Computed values

PBEsol gives NbV3Ge8 (space group Immm) a heat of formation of -0.26 eV atom⁻¹.
TM predicts that Na2FeRuSe6 (space group R-3) (remark: doubtful: it includes the strain energy of another functional's geometry) has a heat of formation of -0.26 eV atom⁻¹.
LDA gives marcasite iridium pernitride (remark: doubtful: it includes the strain energy of another functional's geometry) a heat of formation of -0.29 eV atom⁻¹.
BEEF-vdW gives LaIrPb2 (space group Cmcm) (remark: doubtful: it includes the strain energy of another functional's geometry) a heat of formation of -0.22 eV atom⁻¹.
optB88-vdW gives NbZn2Tl (space group P4/mmm) a heat of formation of 0.13 eV atom⁻¹.
SevenNet-0 (machine-learned potential) predicts that LaGeTaO6 (space group P4_2nm) has a heat of formation of -2.57 eV atom⁻¹.
PBEsol predicts that In2Al3As4Sb (space group Imm2) has a heat of formation of -0.26 eV atom⁻¹.
PET-OMat-S (machine-learned potential) gives NiZnGe6N6 (space group Fm-3m) a heat of formation of 1.16 eV atom⁻¹.